Simulation summary

According to HSE06, In1 Pd3 Y2 in P4/mmm (remark: without LO-TO splitting) has a highest-frequency Γ mode without LO–TO splitting of 166 1/cm.